Computed values

InPt2Sc (space group Fm-3m, #225), (110) facet, 11.5 Å film
functional: vdW-DF3-opt1
remark: doubtful
density of states N(E) averaged over approximately EF ± 0.2 eV: 0.468 states/eV per atom

Ni5Ti3 (space group P4/mmm, #123), (110) facet, 10.8 Å film
functional: vdW-DF3-opt2
density of states N(E) averaged over approximately EF ± 0.2 eV: 0.763 states/eV per atom

Sn2PdLa (space group Cmcm, #63), (001) facet, 9.3 Å film
functional: PBEsol
density of states N(E) averaged over approximately EF ± 0.2 eV: 0.570 states/eV per atom

HfSbSe4 (space group C2/m), sheet, 4 layers
functional: r2SCAN-L
density of states N(E) averaged over approximately EF ± 0.2 eV: 0.340 states/eV per atom

Nb2Ti2CN3 (space group C2/m, #12), (010) facet, 6.1 Å film
functional: r2SCAN
density of states N(E) averaged over approximately EF ± 0.2 eV: 0.445 states/eV per atom

Sn3Au3Ca (space group P21/m, #11), (010) facet, 4.7 Å film
functional: vdW-DF2
remark: doubtful
density of states N(E) averaged over approximately EF ± 0.2 eV: 0.379 states/eV per atom

Ag3Pd2Mg4 (space group P-3m1, #164)
functional: r2SCAN+D3(BJ)-ATM
density of states N(E) averaged over approximately EF ± 0.2 eV: 0.331 states/eV per atom

RhLaGe (space group I41md, #109), (110) facet, 7.6 Å film
functional: HSE06
density of states N(E) averaged over approximately EF ± 0.2 eV: 0.479 states/eV per atom

Ru2Co5 (space group R-3m)
functional: AM05
density of states N(E) averaged over approximately EF ± 0.2 eV: 1.312 states/eV per atom
spin polarization ratio near the Fermi energy: -39.73 %
maximum spin magnetic moment on a single atom: 1.663 μ_B

MgAu2Bi (space group P4/mmm), (110) surface, 9.7 Å film
functional: r2SCAN+D4
density of states N(E) averaged over approximately EF ± 0.2 eV: 0.319 states/eV per atom

SnNiMn (space group F-43m, #216), (110) facet, 6.1 Å film
functional: PBEsol
density of states N(E) averaged over approximately EF ± 0.2 eV: 0.789 states/eV per atom
maximum spin magnetic moment on a single atom: 3.761 μ_B

RhIr4 (space group R-3m, #166), (10-11) facet, 9.3 Å film
functional: vdW-DF-C09
density of states N(E) averaged over approximately EF ± 0.2 eV: 1.255 states/eV per atom

La2Rh2Ga (space group Cmce), (110) surface, 7.6 Å film
functional: HSE06
density of states N(E) averaged over approximately EF ± 0.2 eV: 0.593 states/eV per atom

Ti2ZrScP2 (space group I4mm, #107), (100) facet, 7.3 Å film
functional: HSE12s
density of states N(E) averaged over approximately EF ± 0.2 eV: 0.662 states/eV per atom

ULi2N2 (space group P-3m1, #164), (11-20) facet, 5.2 Å film
functional: r2SCAN
density of states N(E) averaged over approximately EF ± 0.2 eV: 0.342 states/eV per atom
spin polarization ratio near the Fermi energy: 97.00 %
maximum spin magnetic moment on a single atom: 1.159 μ_B

VHf4N4 (space group I4/m, #87), (110) facet, 9.8 Å film
functional: r2SCAN+SOC
density of states N(E) averaged over approximately EF ± 0.2 eV: 0.445 states/eV per atom

NiTaGe (space group Pnma, #62), (010) facet, 5.6 Å film
functional: LDA
density of states N(E) averaged over approximately EF ± 0.2 eV: 0.766 states/eV per atom

Cu8Ni (space group I4/mmm, #139), (001) facet, 7.1 Å film
functional: N12
remark: doubtful
density of states N(E) averaged over approximately EF ± 0.2 eV: 0.341 states/eV per atom

Cu5Ta, (101)-oriented slab, about 10 Å thick ({301} on the underlying tetragonal axes)
functional: HSE06
density of states N(E) averaged over approximately EF ± 0.2 eV: 0.391 states/eV per atom

SnGaAg2Ba (space group P4/nmm, #129), (100) facet, 11.8 Å film
functional: HSE06
density of states N(E) averaged over approximately EF ± 0.2 eV: 0.458 states/eV per atom

PtMg4Si2 (space group R-3m, #166), (11-20) facet, 6.6 Å film
functional: r2SCAN+SOC
density of states N(E) averaged over approximately EF ± 0.2 eV: 0.386 states/eV per atom

Nb5Mo4Cu (space group P4/mmm)
functional: LDA
density of states N(E) averaged over approximately EF ± 0.2 eV: 0.761 states/eV per atom

Cu3Au-type Ni3Pt, (311) facet, 4.3 Å film
functional: r2SCAN
density of states N(E) averaged over approximately EF ± 0.2 eV: 0.776 states/eV per atom
spin polarization ratio near the Fermi energy: -57.94 %
maximum spin magnetic moment on a single atom: 1.031 μ_B

CoSc2Si2 (space group P4/mbm, #127), (100) facet, 12.2 Å film
functional: r2SCAN+rVV10
density of states N(E) averaged over approximately EF ± 0.2 eV: 0.666 states/eV per atom